Calculated properties

orthorhombic La$_3$AsTe$_2$ (Immm)
functional: r²SCAN+rVV10
average La Bader charge: 1.55 e
average As Bader charge: -1.84 e
average Te Bader charge: -1.40 e